DFT results

SiO$_{2}$(101) (α-cristobalite, 4.9 single silanols/nm²), band of the Hf-Cl stretch of Cl bonded to Hf (one mode per cell) at the reacting site after the step Hf-O-H* + HfCl4 → Hf-O-HfCl3* + HCl (earlier: HfCl4 binds at O-H and loses Cl as HCl, then H2O replaces the grafted group's Cl with OH, releasing HCl (three times)), 1.6 nm² cell; DFT (PBEsol) (remark: the product may have lower forms); mean length of the stretching bonds 2.384 Å
Cl/Si(100)-(2×1) at 1 ML coverage (one Cl on each dimerized Si), band of the Si-Cl stretch of Cl bonded to Si (mixed with the motion of the slab's own bonds; the higher in wavenumber of 2 such; one mode per cell), 1.2 nm² cell; DFT (PBEsol); mean length of the stretching bonds 2.062 Å